First-principles data

We ran r2SCAN meta-GGA on Ti4CN2 (Cmcm) and found that its shear modulus μ is 155 GPa and its elastic modulus (E) is 384 GPa.
We ran r2SCAN meta-GGA on tetragonal Zn2Na2O3 (P4_32_12, No. 96) and found that its enthalpy of formation is -1.6 eV atom⁻¹.
When AgMgF3 (Imma) is calculated with r2SCAN meta-GGA, the net magnetic moment μ is 0.0 μB/atom.
We ran r2SCAN meta-GGA on beta-Mo2BaTeO9 and found that its density ρ is 5.41 g/cm^3, its formation energy ΔEcp relative to the most competing phases is 2 meV atom⁻¹ and its cohesive energy is 5.31 eV atom⁻¹.
When monoclinic YO(OH) (yttrium oxyhydroxide) (P2_1/m, No. 11) is calculated with r2SCAN+rVV10, the enthalpy of formation is -2.9 eV atom⁻¹.
We ran optB86b-vdW on InGeSe (R-3m) and found that its vacuum-level shift from one side of a freestanding layer to the other is 0.00 eV.
When cubic MnPbF6 (Fm-3m, No. 225) is calculated with HSE06 hybrid DFT, the theoretical direct gap Eg^dir is 3.95 eV.
When orthorhombic Mn4LaSi2 (Cmmm, No. 65) is calculated with r2SCAN meta-GGA, the mean atomic volume is 18 Å^3/atom.
Measurements on Y2MgS4 (phase not stated) find a band gap of 2.38 eV (monoclinic). We ran HSE06 hybrid DFT on spinel Y2MgS4 (Fd-3m) and found that its theoretical direct gap Eg^dir is 2.76 eV and its theoretical Eg (with SOC) is 2.73 eV.
We ran r2SCAN meta-GGA on the (1 1 2) orthorhombic LaAsTe surface (Pnma, No. 62) and found that its γ_surf is 0.7 J/m^2.
Experiment gives SiC (4H, P63mc) a band gap of 3.3 eV (approximate). We ran r2SCAN+rVV10 on 27R-silicon carbide (R3m, No. 160) and found that its theoretical energy gap is 2.4 eV.
We ran r2SCAN meta-GGA on Cs3HSe2O8 phase III and found that its density ρ is 4.16 g/cm^3, its formation energy ΔEcp relative to the most competing phases is -5 meV atom⁻¹ and its cohesive energy is 3.68 eV atom⁻¹.
We ran HSE06 hybrid DFT on monoclinic VMg5O6 (C2/m, No. 12) and found that its theoretical energy gap is 3.2 eV.
We ran r2SCAN+rVV10 on the (0001) rhombohedral SrKBr3 surface (R-3, No. 148) and found that its γ_surf is 0.2 J/m^2.
When monoclinic Ba3S4I2 (C2/m, No. 12) is calculated with HSE06 hybrid DFT, the theoretical direct gap Eg^dir is 3.13 eV.
Measurements on BaZr2F10 (β) find a density of 4.35 g/cm³. When BaZr2F10 (C2/c) is calculated with r2SCAN meta-GGA, the density ρ is 4.24 g/cm^3, the formation energy ΔEcp relative to the most competing phases is 14 meV atom⁻¹ and the cohesive energy is 5.82 eV atom⁻¹.